Relaxed structures from a DFT study of the reaction Sn-O + HF → Sn-F + H-O of one molecule with one Sn-O bond in amorphous ZnSnO3

They can include metastable forms, forms that only their symmetry keeps from distorting, and reference structures, such as a clean host or a free molecule. Many lattices were held, and may come from another functional. Learned potentials proposed many of the starting structures, and made any amorphous part.

A cell of the film after the gas was taken out (63 O, 21 Sn and 21 Zn atoms), relaxed in r2SCAN+rVV10:
105
Lattice="10.7481 0.1436 -0.1822 0.1465 10.5261 0.0499 -0.184 0.0464 11.1782" pbc="T T T"
O 6.846 1.737 0.166
Zn 5.647 4.733 0.216
O 10.69 1.436 0.631
O 1.375 6.747 0.645
Sn 4.871 8.142 0.603
O 9.211 3.832 0.687
O 4.514 6.225 0.75
O 5.888 9.922 0.801
Zn 7.792 8.705 0.944
Sn 2.787 5.371 1.209
O 3.545 1.243 1.261
O 9.044 7.021 1.306
Sn 10.793 8.082 1.403
O 1.408 3.754 1.495
O 9.333 9.865 1.567
O 4.247 3.803 1.675
Zn 5.589 1.195 1.772
O 6.983 4.848 1.931
O 1.268 9.499 1.905
O 3.973 8.467 2.394
Sn 10.591 0.521 2.462
Sn 2.77 2.641 2.514
Sn 8.419 3.41 2.464
O 6.679 7.974 2.589
Zn 2.976 10.22 2.6
O 6.776 2.327 3.058
Sn 7.736 6.358 3.12
O 3.033 5.624 3.178
O 1.558 1.282 3.316
O 9.657 2.116 3.349
Zn 5.396 4.006 3.288
O 0.633 7.121 3.377
O 9.232 5.009 3.486
O 4.692 0.337 3.554
Sn 5.479 8.992 3.871
Sn 2.766 7.409 3.982
O 10.52 10.075 4.218
O 3.709 2.935 4.263
O 6.582 5.071 4.487
O 2.644 9.308 4.48
O 8.729 7.467 4.563
Sn 0.059 5.693 4.723
Zn 6.937 1.399 4.791
O 1.01 3.941 4.85
O 4.722 7.454 4.845
O 7.006 9.858 4.912
Zn 0.388 2.152 4.977
Zn 3.662 1.099 5.22
Sn 9.033 9.442 5.33
Zn 2.836 4.38 5.428
O 1.905 6.358 5.491
Zn 1.328 9.704 5.798
O 8.57 0.93 5.902
O 5.81 2.46 5.983
O 1.694 1.075 6.051
Sn 6.36 4.349 6.351
O 10.014 5.878 6.39
Zn 8.343 6.768 6.447
O 10.654 8.843 6.506
O 4.356 4.842 6.634
Zn 4.59 6.851 6.746
O 4.649 10.586 6.782
O 6.632 6.283 7.121
O 8.154 8.745 7.064
Zn 6.546 9.923 7.064
O 3.204 8.114 7.2
O 10.559 2.673 7.291
Zn 1.571 7.056 7.263
O 7.967 3.709 7.369
Zn 4.955 1.823 7.687
Sn 8.69 1.837 7.698
Zn 10.56 4.601 7.718
O 3.184 2.725 7.786
Sn 1.523 1.62 8.029
O 1.745 5.146 7.958
O 6.829 1.046 8.276
Sn 9.736 8.655 8.435
Sn 3.851 9.503 8.424
O 1.972 10.259 8.625
O 9.881 10.678 8.599
Sn 3.532 4.589 8.735
O 5.826 8.92 8.703
O 4.61 6.315 8.881
O 0.755 7.598 8.921
Sn 6.534 6.886 9.152
O 8.599 7.125 9.155
O 4.325 0.715 9.439
O 9.046 2.263 9.739
O 10.272 4.87 9.746
O 4.75 3.479 9.946
Zn 1.028 6.003 9.911
O 1.466 2.212 9.991
Sn 6.147 0.26 10.101
O 7.052 5.11 10.164
Zn 1.569 8.977 10.216
O 7.962 9.743 10.317
Zn 7.461 3.263 10.382
O 3.424 8.755 10.351
O 2.44 4.804 10.481
Sn 9.382 0.353 10.615
Zn 3.432 2.118 10.62
O 10.501 9.087 10.616
Zn 8.785 5.836 10.853
O 6.426 7.577 11.027
Sn 0.028 3.152 11.081

A cell of the film with the gas or its products, at a minimum along the reaction's path (1 F, 1 H, 63 O, 21 Sn and 21 Zn atoms), relaxed in r2SCAN+rVV10:
107
Lattice="10.7481 0.1436 -0.1822 0.1465 10.5261 0.0499 -0.184 0.0464 11.1782" pbc="T T T"
Zn 8.894 5.529 -0.085
O 6.723 2.551 0.122
Zn 5.663 4.549 0.259
O 8.272 10.574 0.385
O 1.554 6.642 0.496
O 10.701 1.293 0.572
O 4.642 6.254 0.615
Sn 4.958 8.21 0.655
O 9.312 3.839 0.772
O 5.773 10.134 1.048
Sn 2.994 5.275 1.094
O 9.106 7.016 1.097
Zn 7.923 8.733 1.233
O 1.485 3.811 1.268
O 3.264 1.256 1.437
Sn 0.118 7.795 1.644
Sn 7.896 2.983 1.866
O 4.187 3.717 1.852
O 6.903 4.757 1.855
O 1.191 9.464 1.921
Zn 5.086 1.117 2.173
O 3.976 8.456 2.398
Sn 10.43 0.458 2.465
O 6.618 7.729 2.501
O 9.438 9.24 2.575
Sn 2.524 2.746 2.67
Zn 2.808 10.168 2.778
O 8.962 1.746 2.915
O 6.351 2.279 3.023
O 3.119 5.578 3.095
Sn 7.65 6.073 3.181
O 1.323 1.329 3.32
O 0.676 6.833 3.314
Zn 5.225 3.947 3.517
O 9.17 4.814 3.461
O 4.437 0.168 3.819
Sn 5.506 8.904 3.799
Sn 2.726 7.247 4.019
O 3.613 2.893 4.359
O 8.726 7.279 4.439
O 2.309 9.09 4.384
O 7.162 9.876 4.375
O 10.3 0.239 4.511
Sn 10.7 5.609 4.485
Zn 7.005 1.395 4.648
O 6.473 5.039 4.575
O 0.99 3.723 4.695
Sn 9.104 9.294 4.819
O 4.672 7.498 4.902
Zn 0.465 1.871 5.131
Zn 3.857 1.215 5.438
Zn 2.743 4.297 5.481
O 1.823 6.163 5.52
O 5.848 2.448 5.912
O 10.722 8.689 6.144
Zn 1.652 9.545 6.086
O 8.101 0.719 6.156
O 1.904 0.925 6.176
Zn 8.259 6.693 6.27
O 9.98 5.81 6.381
Sn 6.231 4.308 6.515
O 4.227 5.012 6.522
O 8.205 8.675 6.677
Zn 4.602 7.046 6.809
O 4.671 0.174 6.94
O 10.601 2.653 7.1
O 6.683 6.201 7.181
O 3.06 8.333 7.186
Zn 6.787 10.067 7.163
Zn 1.651 6.934 7.292
O 8.095 3.71 7.5
Sn 8.781 1.788 7.646
O 3.141 2.766 7.753
Zn 10.094 4.531 7.777
Zn 5.069 1.878 7.86
Sn 9.788 8.729 7.941
Sn 1.53 1.623 8.05
O 10.094 0.207 8.321
O 5.811 8.69 8.254
O 5.571 3.704 8.436
O 1.811 5.268 8.385
Sn 3.978 9.566 8.523
Sn 3.689 4.594 8.574
O 6.948 1.175 8.668
O 4.54 6.422 8.837
O 0.677 7.713 8.837
O 2.147 10.371 8.863
O 8.653 7.159 9.014
Sn 6.47 6.952 9.148
F 8.313 9.551 9.255
Zn 7.276 3.48 9.473
O 4.459 0.869 9.711
O 9.139 2.256 9.666
O 10.211 4.861 9.747
O 1.385 2.311 9.949
Zn 0.866 6.066 9.888
H 8.842 7.585 9.877
O 6.994 5.283 10.219
Zn 1.582 8.931 10.232
Sn 9.529 0.294 10.336
O 3.495 8.757 10.381
Sn 6.265 0.692 10.582
O 3.609 4.071 10.554
O 10.482 9.022 10.748
Zn 3.188 2.065 10.792
O 6.514 8.086 10.853
Sn -0.083 3.07 11.078

A cell of the film after the reaction (1 F, 1 H, 63 O, 21 Sn and 21 Zn atoms), relaxed in r2SCAN+rVV10:
107
Lattice="10.7481 0.1436 -0.1822 0.1465 10.5261 0.0499 -0.184 0.0464 11.1782" pbc="T T T"
O 6.731 2.584 0.14
Zn 5.627 4.474 0.244
Zn 8.536 5.611 0.291
O 8.278 10.608 0.38
O 1.586 6.675 0.509
O 10.634 1.371 0.6
O 4.664 6.224 0.636
Sn 4.99 8.184 0.649
O 9.287 3.889 0.724
O 5.794 10.126 1.032
Sn 2.997 5.278 1.09
O 1.466 3.831 1.233
O 9.128 7.131 1.155
Zn 7.928 8.775 1.234
O 3.242 1.264 1.426
Sn 0.146 7.845 1.62
O 4.19 3.708 1.835
O 6.989 4.855 1.776
Sn 7.941 3.039 1.918
O 1.171 9.507 2.005
Zn 5.088 1.143 2.128
O 3.969 8.463 2.368
Sn 10.399 0.492 2.489
O 6.618 7.75 2.532
Sn 2.475 2.755 2.645
O 9.396 9.304 2.629
Zn 2.821 10.193 2.766
O 8.999 1.824 3.018
O 6.368 2.299 2.999
O 3.085 5.56 3.095
O 1.303 1.336 3.339
Sn 7.561 6.094 3.297
O 0.681 6.901 3.31
O 9.123 4.846 3.407
Zn 5.162 3.886 3.539
O 4.454 0.209 3.785
Sn 5.475 8.926 3.798
Sn 2.741 7.252 4.01
O 3.57 2.885 4.33
Sn 10.67 5.647 4.422
O 2.456 9.115 4.417
O 7.128 9.879 4.414
O 8.712 7.252 4.522
O 10.341 0.191 4.565
Zn 6.981 1.4 4.645
O 0.981 3.767 4.583
O 6.425 4.953 4.56
O 4.71 7.429 4.829
Sn 9.057 9.283 4.846
Zn 0.462 1.951 5.13
Zn 3.871 1.213 5.437
Zn 2.733 4.347 5.392
O 1.817 6.179 5.496
Zn 1.393 9.682 5.843
O 5.764 2.409 5.886
O 8.126 0.764 6.12
O 1.917 0.946 6.14
O 10.728 8.612 6.182
O 10.01 5.692 6.319
Zn 8.334 6.642 6.444
Sn 6.211 4.253 6.521
O 4.202 4.96 6.512
Zn 4.629 6.971 6.749
O 8.223 8.717 6.711
O 4.689 0.147 6.944
O 10.65 2.639 7.047
O 6.598 6.197 7.112
Zn 1.643 7.049 7.235
O 3.174 8.237 7.171
Zn 6.812 10.084 7.189
O 8.014 3.686 7.44
Sn 8.795 1.837 7.611
O 3.118 2.74 7.796
Zn 5.045 1.847 7.889
Zn -0.05 4.406 7.853
Sn 1.54 1.548 8.04
Sn 9.797 8.712 8.005
O 10.079 0.225 8.32
O 1.787 5.277 8.316
O 5.881 8.713 8.329
O 5.554 3.666 8.457
Sn 4.006 9.496 8.482
Sn 3.682 4.582 8.556
O 6.987 1.091 8.662
O 8.666 6.977 8.682
O 2.18 10.313 8.824
O 4.547 6.385 8.861
O 0.713 7.722 8.864
H 9.131 6.184 9.045
Sn 6.48 6.938 9.127
Zn 7.331 3.508 9.441
F 8.398 9.393 9.359
O 9.124 2.296 9.634
O 10.27 4.886 9.614
O 4.458 0.898 9.72
O 1.326 2.245 9.937
Zn 0.905 6.101 9.914
O 6.994 5.272 10.184
Zn 1.639 8.966 10.237
Sn 9.536 0.331 10.336
O 3.541 8.749 10.372
O 3.536 4.079 10.54
Sn 6.265 0.73 10.581
Zn 3.147 2.055 10.766
O 10.589 9.116 10.775
O 6.556 7.986 10.893
Sn -0.119 3.136 11.02

A cell of the film after the gas was taken out (63 O, 21 Sn and 21 Zn atoms), relaxed in r2SCAN+rVV10:
105
Lattice="10.7481 0.1436 -0.1822 0.1465 10.5261 0.0499 -0.184 0.0464 11.1782" pbc="T T T"
O 6.812 2.471 0.063
O 8.255 10.31 0.078
Zn 5.677 4.658 0.24
O 1.527 6.617 0.529
O 10.694 1.344 0.628
O 4.586 6.284 0.618
O 9.26 3.942 0.654
Sn 4.933 8.233 0.656
O 5.783 10.153 1.021
Sn 2.977 5.293 1.158
O 9.085 6.929 1.246
Zn 7.926 8.67 1.19
O 1.495 3.802 1.278
O 3.288 1.25 1.426
Sn 0.102 7.808 1.693
Sn 7.924 3.018 1.807
O 4.193 3.743 1.858
O 6.873 4.755 1.868
O 1.209 9.48 1.958
Zn 5.121 1.117 2.157
O 3.977 8.458 2.412
Sn 10.452 0.46 2.505
O 6.627 7.726 2.504
O 9.431 9.275 2.513
Sn 2.575 2.723 2.655
Zn 2.822 10.166 2.814
O 8.945 1.736 2.861
O 6.374 2.302 2.978
Sn 7.789 6.111 3.059
O 3.135 5.591 3.153
O 1.331 1.367 3.345
O 0.708 6.853 3.347
Zn 5.297 4.005 3.481
O 9.243 4.811 3.46
O 4.459 0.163 3.793
Sn 5.526 8.888 3.797
Sn 2.734 7.271 4.062
O 3.64 2.899 4.353
O 8.791 7.312 4.415
O 2.326 9.117 4.441
O 7.164 9.871 4.379
O 10.327 0.232 4.523
Sn 10.718 5.64 4.54
Zn 7.044 1.413 4.587
O 6.577 5.057 4.567
O 0.975 3.744 4.852
O 4.685 7.508 4.922
Sn 9.095 9.335 4.916
Zn 0.484 1.875 5.167
Zn 3.85 1.201 5.401
Zn 2.775 4.302 5.48
O 1.835 6.188 5.559
O 5.901 2.426 5.896
O 8.142 0.694 6.081
Zn 1.615 9.545 6.14
O 1.935 0.932 6.18
Zn 8.174 6.673 6.161
O 10.683 8.704 6.21
O 9.938 5.836 6.421
Sn 6.272 4.292 6.481
O 4.268 4.995 6.518
O 8.144 8.637 6.699
Zn 4.647 7.023 6.817
O 4.655 0.162 6.904
O 10.582 2.513 7.148
Zn 6.747 10.034 7.09
O 6.673 6.183 7.173
O 3.102 8.327 7.197
Zn 1.766 6.897 7.354
O 8.115 3.626 7.522
Sn 8.745 1.67 7.67
O 3.21 2.773 7.75
Zn 10.014 4.451 7.72
Zn 5.113 1.861 7.804
Sn 1.606 1.67 8.05
Sn 9.735 8.426 7.988
O 5.833 8.77 8.349
O 5.639 3.658 8.422
O 1.908 5.231 8.408
Sn 3.961 9.591 8.521
O 9.806 10.409 8.487
O 6.971 0.976 8.605
Sn 3.788 4.59 8.588
O 4.6 6.435 8.84
O 2.05 10.35 8.804
O 0.738 7.64 8.859
Sn 6.539 7.002 9.144
O 8.589 7.256 9.137
Zn 7.327 3.518 9.507
O 4.436 0.874 9.665
O 9.2 2.187 9.654
O 10.246 4.853 9.664
Zn 0.951 6.001 9.902
O 1.393 2.299 9.971
O 7 5.303 10.216
Zn 1.578 8.876 10.22
Sn 9.643 0.28 10.405
O 3.477 8.8 10.381
Sn 6.248 0.647 10.52
O 3.685 4.058 10.559
Zn 3.216 2.096 10.796
O 10.521 8.985 10.796
Zn 8.799 5.812 10.851
O 6.478 8.043 10.898
Sn -0.094 3.107 11.069

A cell of the film with the gas or its products, at a minimum along the reaction's path (1 F, 1 H, 63 O, 21 Sn and 21 Zn atoms), relaxed in r2SCAN+rVV10:
107
Lattice="10.7481 0.1436 -0.1822 0.1465 10.5261 0.0499 -0.184 0.0464 11.1782" pbc="T T T"
O 6.425 1.884 -0.051
F 10.125 6.384 0.046
Zn 6.472 5.553 0.512
O 1.904 6.564 0.534
Sn 4.854 8.159 0.589
O 4.708 6.19 0.733
O 0.132 1.186 0.781
O 9.35 3.845 0.779
O 5.879 9.925 0.772
Zn 7.748 8.966 1.131
O 3.38 1.109 1.241
Sn 3.203 5.028 1.162
H 8.862 6.823 1.279
O 1.591 3.677 1.396
Sn 0.324 7.587 1.444
O 8.917 10.542 1.47
Zn 5.465 1.474 1.664
O 9.072 7.572 1.868
O 1.084 9.343 1.932
O 4.404 3.455 1.968
O 7.22 5.058 2.119
Sn 10.454 0.476 2.45
O 3.934 8.413 2.353
Sn 8.506 3.496 2.519
Zn 2.841 10.084 2.514
Sn 2.703 2.465 2.615
O 6.641 7.967 2.691
O 6.858 2.376 3.014
O 3.252 5.461 3.138
O 0.811 6.805 3.245
O 1.483 1.079 3.33
O 9.691 2.139 3.405
O 4.575 0.354 3.51
Sn 7.532 6.369 3.614
O 9.197 5.061 3.707
Zn 5.309 3.666 3.765
Sn 5.434 9.076 3.849
Sn 2.87 7.215 3.946
O 10.34 9.858 4.096
O 3.544 2.71 4.421
O 2.615 9.14 4.429
Zn 7.088 1.464 4.74
O 6.501 4.981 4.69
Sn 0.147 5.591 4.754
O 4.805 7.464 4.807
O 8.582 7.478 4.884
O 6.959 9.955 4.935
O 0.981 3.805 5.003
Zn 3.417 0.814 5.169
Zn 0.128 2.065 5.189
Sn 8.947 9.453 5.419
O 1.93 6.319 5.52
Zn 1.205 9.545 5.62
Zn 2.789 4.039 5.679
O 5.872 2.528 5.814
O 8.703 1.005 5.88
O 1.542 0.881 6.04
O 10.21 5.905 6.464
Sn 6.327 4.308 6.639
O 4.284 4.928 6.566
O 10.596 8.861 6.551
Zn 8.487 6.697 6.747
Zn 4.571 6.874 6.675
O 4.576 10.577 6.772
Zn 6.485 10.015 7.026
O 6.61 6.331 7.138
O 10.569 2.636 7.183
O 3.2 8.109 7.195
O 8.108 8.942 7.198
Zn 1.517 7.116 7.27
O 8.106 3.771 7.419
Zn 4.868 1.861 7.509
O 2.983 2.787 7.576
Sn 8.702 1.858 7.738
Zn 0.173 4.366 7.747
Sn 1.46 1.511 7.991
O 6.83 1.042 8.212
O 1.908 5.303 8.255
Sn 3.794 9.508 8.423
O 5.504 3.535 8.459
Sn 9.722 8.769 8.511
O 9.82 0.263 8.617
Sn 3.74 4.571 8.631
O 1.924 10.192 8.651
O 5.766 8.997 8.763
O 4.597 6.391 8.946
O 8.578 7.079 8.861
O 0.694 7.609 8.972
Sn 6.489 7.029 9.102
O 4.238 0.801 9.371
O 10.599 4.627 9.551
O 8.855 2.308 9.812
O 1.349 2.129 9.904
Zn 6.9 3.216 9.872
Zn 8.913 5.373 9.871
Sn 6.078 0.252 10.032
O 7.061 5.15 10.013
Zn 1.154 5.999 9.956
Zn 1.516 9.032 10.231
O 7.934 9.748 10.231
O 3.395 8.8 10.374
O 3.338 4.019 10.544
Zn 3.189 1.98 10.645
Sn 9.294 0.426 10.675
O 10.434 9.093 10.682
Sn 0.016 3.057 11.138
O 6.529 7.573 11.079

A cell of the film after the reaction (1 F, 1 H, 63 O, 21 Sn and 21 Zn atoms), relaxed in r2SCAN+rVV10:
107
Lattice="10.7481 0.1436 -0.1822 0.1465 10.5261 0.0499 -0.184 0.0464 11.1782" pbc="T T T"
O 6.424 1.873 -0.068
F 9.874 6.417 0.363
Zn 6.47 5.57 0.546
O 1.843 6.522 0.543
Sn 4.847 8.161 0.575
O 0.174 1.17 0.732
O 4.68 6.191 0.672
O 9.326 3.783 0.764
O 5.884 9.914 0.77
Zn 7.785 8.93 1.075
O 3.384 1.096 1.23
Sn 3.201 5.016 1.156
O 1.594 3.666 1.401
O 8.885 10.648 1.439
Sn 0.317 7.58 1.465
Zn 5.474 1.466 1.648
O 4.405 3.441 1.943
O 1.102 9.351 1.899
O 7.183 5.009 2.144
O 9.214 7.958 2.154
Sn 10.457 0.485 2.415
O 3.945 8.391 2.352
Sn 8.499 3.472 2.515
Zn 2.847 10.066 2.516
Sn 2.71 2.446 2.609
O 6.651 7.919 2.673
H 9.424 8.526 2.931
O 6.849 2.354 3.011
O 3.307 5.456 3.131
O 1.478 1.064 3.323
O 0.85 6.78 3.256
O 9.699 2.129 3.404
O 4.57 0.32 3.507
Sn 7.553 6.342 3.609
Zn 5.314 3.691 3.723
O 9.218 5.058 3.681
Sn 5.457 9.048 3.825
Sn 2.884 7.195 3.956
O 10.245 9.772 4.006
O 3.57 2.689 4.402
O 2.582 9.118 4.413
Zn 7.062 1.441 4.736
O 6.504 4.971 4.691
Sn 0.175 5.558 4.752
O 4.805 7.47 4.824
O 1.019 3.779 4.935
O 8.565 7.467 4.905
O 6.951 9.934 4.943
Zn 3.428 0.797 5.162
Zn 0.137 2.068 5.179
O 1.954 6.282 5.53
Sn 8.933 9.451 5.456
Zn 1.196 9.524 5.613
Zn 2.811 4.023 5.66
O 5.871 2.506 5.823
O 8.708 0.991 5.864
O 1.531 0.865 6.022
O 10.231 5.891 6.463
O 10.587 8.872 6.546
Sn 6.322 4.295 6.63
O 4.288 4.924 6.559
Zn 4.566 6.875 6.689
Zn 8.501 6.658 6.764
O 4.561 10.561 6.775
Zn 6.46 9.979 7.034
O 6.622 6.315 7.145
O 10.567 2.648 7.173
O 3.174 8.108 7.19
O 8.095 8.919 7.224
Zn 1.51 7.087 7.273
O 8.113 3.759 7.374
Zn 4.875 1.846 7.505
O 2.995 2.78 7.545
Sn 8.692 1.851 7.718
Zn 0.091 4.374 7.836
Sn 1.463 1.524 7.965
O 6.826 1.019 8.201
O 1.893 5.277 8.265
Sn 3.77 9.499 8.427
O 5.507 3.528 8.456
Sn 9.706 8.759 8.539
O 9.802 0.258 8.609
Sn 3.739 4.56 8.621
O 1.91 10.214 8.662
O 5.744 8.978 8.774
O 4.589 6.391 8.917
O 8.59 7.057 8.899
O 0.697 7.623 8.971
Sn 6.492 7.003 9.105
O 4.228 0.792 9.367
O 10.57 4.709 9.636
O 8.852 2.321 9.78
O 1.353 2.187 9.863
Zn 6.905 3.217 9.872
Zn 1.191 6.021 9.941
Sn 6.068 0.239 10.024
O 7.04 5.144 10.037
Zn 8.896 5.442 10.093
O 7.927 9.736 10.23
Zn 1.485 9.083 10.257
O 3.363 8.794 10.379
O 3.338 4.013 10.535
Zn 3.183 1.979 10.637
Sn 9.274 0.45 10.659
O 10.401 9.085 10.68
Sn 0.026 3.06 11.135
O 6.529 7.571 11.082

A cell of the film after the gas was taken out (63 O, 21 Sn and 21 Zn atoms), relaxed in r2SCAN+rVV10:
105
Lattice="10.7481 0.1436 -0.1822 0.1465 10.5261 0.0499 -0.184 0.0464 11.1782" pbc="T T T"
O 6.442 1.839 0.02
Zn 6.534 5.597 0.532
O 1.614 6.449 0.577
Sn 4.836 8.156 0.599
O 4.671 6.182 0.714
O 0.105 1.19 0.78
O 9.368 3.878 0.842
O 5.871 9.898 0.782
Zn 7.838 8.808 1.057
Sn 3.138 5.05 1.167
O 3.414 1.114 1.262
O 1.605 3.642 1.422
Sn 0.199 7.595 1.546
O 8.931 10.463 1.5
Zn 5.504 1.341 1.737
O 9.049 7.321 1.705
O 1.099 9.331 1.929
O 4.402 3.523 1.96
O 7.132 4.959 2.167
Sn 10.476 0.467 2.449
O 3.938 8.407 2.376
Sn 8.546 3.452 2.547
Zn 2.853 10.09 2.518
Sn 2.772 2.467 2.64
O 6.683 7.954 2.646
O 6.876 2.376 3.022
O 3.225 5.515 3.143
O 1.485 1.108 3.328
O 0.812 6.887 3.336
O 9.717 2.11 3.448
Zn 5.554 4.055 3.424
Sn 7.853 6.451 3.36
O 4.671 0.325 3.483
O 9.333 5.035 3.644
Sn 5.5 9.032 3.836
Sn 2.87 7.273 3.98
O 10.387 9.898 4.132
O 3.546 2.615 4.455
O 2.642 9.226 4.45
Zn 7.004 1.462 4.745
O 6.676 5.08 4.673
Sn 0.18 5.646 4.83
O 4.78 7.496 4.842
O 8.726 7.523 4.8
O 6.98 9.934 4.945
Zn 0.28 2.072 5.108
Zn 3.44 0.735 5.165
O 1.004 3.867 5.206
Sn 8.974 9.507 5.435
O 1.933 6.415 5.573
Zn 2.889 3.967 5.671
Zn 1.224 9.555 5.664
O 8.634 1.014 5.941
O 5.945 2.524 5.93
O 1.551 0.891 6.087
O 10.153 5.914 6.51
Sn 6.325 4.359 6.577
O 4.294 4.958 6.552
Zn 8.428 6.777 6.63
O 10.593 8.899 6.589
Zn 4.543 6.916 6.713
O 4.583 10.602 6.815
O 6.608 6.356 7.146
Zn 6.484 10.016 7.053
O 3.184 8.185 7.208
O 8.092 8.894 7.179
O 10.539 2.645 7.257
Zn 1.522 7.189 7.312
Zn 4.879 1.884 7.538
O 8.098 3.852 7.548
O 2.976 2.811 7.613
Zn 0.291 4.36 7.681
Sn 8.68 1.865 7.785
Sn 1.447 1.536 8.026
O 6.828 1.032 8.268
O 1.905 5.342 8.271
O 5.491 3.565 8.463
Sn 9.679 8.744 8.534
Sn 3.774 9.544 8.476
Sn 3.737 4.593 8.638
O 9.782 0.236 8.669
O 1.905 10.232 8.733
O 5.747 9.003 8.793
O 4.577 6.426 8.912
O 8.574 7.043 8.893
O 0.686 7.651 8.995
Zn 8.733 5.039 9.115
Sn 6.485 7.021 9.116
O 4.227 0.816 9.422
O 10.519 4.704 9.599
O 1.328 2.193 9.929
O 8.836 2.32 9.85
Zn 1.065 6.016 9.927
Zn 6.751 3.229 9.975
O 7.038 5.143 10.012
Sn 6.066 0.229 10.067
O 7.92 9.712 10.247
Zn 1.46 9.055 10.302
O 3.342 8.775 10.409
O 3.314 4.052 10.549
Sn 9.261 0.414 10.706
Zn 3.162 2.016 10.678
O 10.371 9.017 10.736
O 6.48 7.562 11.072
Sn -0.031 3.093 11.152
